Computed values

According to ωB97X-D3(BJ), the protolysis reaction TiF₄(g) + CH₃C(O)OH(g) → Ti(CH₃C(O)O)F₃(g) + HF(g) has a d(Ti–O) of the new bond in the first product of 1.99 Å, a Mayer bond order of the new Ti-O bond in the first product of 1.14, a Hirshfeld charge of Ti in the first product of 0.74 e, a H-F bond length in the second product (bond formed by the reaction) of 0.93 Å and a MBO(H–F) for the new bond in the second product of 0.97.

At the B3LYP-D4/C-PCM level, the first transition state of Ti-O bond breaking in the wet etching of TiO₂ by aqueous HF₂⁻ (cluster model Ti(OH)₃-OTi(OH)₃) (no further explicit waters, etchant at 1 mol/L, a path on which the metal first binds the new group; at this point: Ti-F forms and H transfer) shows a Ti–O(leaving group) distance of 1.821 Å, a magnitude of the imaginary frequency ν‡ of 99 cm^-1, a titanium–fluorine separation along the forming bond of 2.633 Å and a ∠(incoming group···central atom–leaving group) of 80 degrees.